Calculated properties

Crystal  Space group  Case  Functional  Bulk modulus B [GPa]
Hf₄AgHgN₂  P-3m1  2 + 2 superlattice  PET-OMAD-S (machine-learned potential)  150